DFT results

When vacancy-assisted Os migration in Ta$_{2}$N [P-31m, #162] (substitutional on the Ta site, paired with V_Ta) is calculated with RPBE on r2SCAN geometries (remark: the same calculation in r2SCAN missed its lab check), the activation energy of diffusion at a fixed vacancy concentration is 2.65 eV.

We ran optB86b-vdW on r2SCAN geometries on vacancy-assisted Nb migration in AlMo$_{3}$ [Pm-3n, #223] (substitutional on the Mo site, paired with V_Mo) (remark: not checked against measurements; an upper bound; activation energies built on it missed their lab check) and found that its migration barrier (in all three dimensions) is 3.46 eV and its top of the highest hop in which the guest moves (above the lowest guest-vacancy pair) is 3.34 eV.